Calculated properties

Task: estimate the r²SCAN+rVV10 result for a vacuum-separated HfO2 (100) slab containing 12 cation planes and constructed from the antipolar orthorhombic structure (space group Pbca) (indexed on a 10.0 × 5.2 × 5.0 Å cell, bare) (remark: not checked against measurements).
Answer: mean cation Bader charge in cation layer 1 (counted from the surface, mean of both faces) 2.57 e, mean cation Bader charge in cation layer 2 (counted from the surface, mean of both faces) 2.65 e, mean cation Bader charge in cation layer 3 (counted from the surface, mean of both faces) 2.66 e, mean cation Bader charge in cation layer 4 (counted from the surface, mean of both faces) 2.66 e, mean cation Bader charge in cation layer 5 (counted from the surface, mean of both faces) 2.66 e and mean cation Bader charge in cation layer 6 (counted from the surface, mean of both faces) 2.66 e

Task: estimate the r²SCAN+rVV10 result for a cubic-derived (Fm-3m) ZrO2 (111) film with 5 layers of metal ions and vacuum on both sides (at -1.5% biaxial strain, bare, held to its symmetry) (remark: not checked against measurements; keeps its phase only while its symmetry is held).
Answer: mean cation Bader charge in cation layer 1 (counted from the surface, mean of both faces) 2.69 e, mean cation Bader charge in cation layer 2 (counted from the surface, mean of both faces) 2.71 e and mean cation Bader charge in cation layer 3 (counted from the surface, mean of both faces) 2.72 e

Task: estimate the r²SCAN+rVV10 result for a free-standing (101) film of 4 cation layers cut from polar orthorhombic (Pca21) Hf0.5Zr0.5O2 (polar axis c, Hf and Zr in alternate planes, 1×2 cell, with 1 × (O²⁻ added on the positive face and O²⁻ taken off on the negative face) per 74 Å² cell) (remark: not checked against measurements; it may have no barrier to the lower form; only metastable).
Answer: mean cation Bader charge in cation layer 1 (counted from the polarization's positive face) 2.57 e, mean cation Bader charge in cation layer 2 (counted from the polarization's positive face) 2.64 e, mean cation Bader charge in cation layer 3 (counted from the polarization's positive face) 2.66 e and mean cation Bader charge in cation layer 4 (counted from the polarization's positive face) 2.58 e